We ran ωB97M-V//r2SCAN+rVV10 on the reaction PH3 → PH2* + H* (opening one of the surface's Si-O bonds) on dried amorphous SiO2, with strained, exposed Si and 1.4 free OH per nm² (1.45 nm² cell) (remark: not checked against measurements; one patch of a glass that a learned potential made; the slab has a lower form) and found that its adsorbed-product state energy with respect to the isolated reactants (with annealing of the surface) is -0.77 eV. When the loss of one F atom from adsorbed PF2 to the Al/Ni-terminated NiAl(110) surface, leaving PF* and F* is calculated with optB88-vdW//rev-vdW-DF2 (remark: the same calculation in rev-vdW-DF2 missed its lab check), the forward activation barrier from the adsorbed reactant is 0.08 eV.